* anti-CdI2-type Ti2O (P-3m1): SevenNet-l3i5 (machine-learned potential) atomic volume 12 Å^3/atom
* GeSi3C3Sn (P3m1): PBEsol atomic volume 14 Å^3/atom